{"compound": "Ti2CoAl3", "space_group": "P4mm, #99", "system": "zinc dopant on an aluminum site (next to 8 Al, 1 Co and 4 Ti), 16.7% Zn doping", "method": "PBE", "density of states within about 0.4 eV of the Fermi energy [states/eV per atom]": 0.727, "spin polarization near the Fermi level [%]": -0.74, "net magnetic moment of the simulation cell (spin only) [μ_B]": 0.612, "largest single-site spin moment (m_max) [μ_B]": 0.346}
{"compound": "PdSeS", "space_group": "P21/c", "system": "(010) surface, 11.4 Å film", "method": "vdW-DF2", "work function Φ [eV]": 4.98}
{"compound": "ordered SnS0.5Se1.5", "space_group": "P21/m, #11", "system": "ultrathin sheet, layer number N = 1", "method": "r2SCAN+D3(BJ)", "ionisation energy [eV]": 6.33}
{"compound": "Cd3Zn2S4Te", "space_group": "Cm, #8", "system": "beryllium dopant on a zinc site (next to 1 S and 3 Te), site fraction 1/6", "method": "HSE06@PBE", "computed widest gap in the density of states around EF [eV]": 1.513, "computed electronic gap between occupied and empty levels [eV]": 1.513}
{"compound": "Li3BS3", "space_group": "Pnma, #62", "system": "silicon dopant on a boron site, site fraction 1/4", "method": "PBEsol", "length of lattice vector a [angstrom]": 8.081, "b-axis length [angstrom]": 10.03, "length of lattice vector c [angstrom]": 6.211, "average distance from the impurity site to the 3 nearest atoms [angstrom]": 2.133, "ΔV/V (per-atom volumes) [%]": 1.052}
{"compound": "PdNiGaAs", "space_group": "Pmn21", "system": "(010) surface, 11.3 Å film", "method": "PET-MAD-S 1.6 (machine-learned potential)", "surface energy σ [J/m²]": 1.30}
{"compound": "HfMoCN", "space_group": "P3m1", "system": "Zr substituting for Hf, 1 in 9", "method": "r2SCAN", "substitutional energy [eV]": 0.04}
{"compound": "4H-PbI2", "space_group": "P63mc", "system": "sheet, 1 layer", "method": "r2SCAN+rVV10", "formation energy per atom [eV per atom]": -0.94}